Calculations on Hf6Nb2VIn3 (space group Cmmm) with r2SCAN (remark: doubtful; without LO-TO splitting) yield an ω_max(Γ) of 197 cm⁻¹.